tetragonal NiPt4CrP (#123) | PBEsol | bulk modulus B0: 238 GPa
MgCdTe2 (P-4m2) | AM05 | bulk modulus B0: 37 GPa
Tl4WO5 (I4) | PBEsol | bulk modulus B0: 48 GPa
tetragonal Sn7Au2Ca (#139) | PBEsol | bulk modulus B0: 62 GPa
tetragonal Pt8Sc2P (#123) | SevenNet-l3i5 (machine-learned potential) | bulk modulus B0: 193 GPa
tetragonal GaCr7 (#139) | MACE-MPA-0 (machine-learned potential) | bulk modulus B0: 191 GPa
tetragonal MgCaRb2As2 (#115) | HSE06 | bulk modulus B0: 25 GPa
tetragonal AuMnSc2C (#123) | PBEsol (remark: not the ground state) | bulk modulus B0: 80 GPa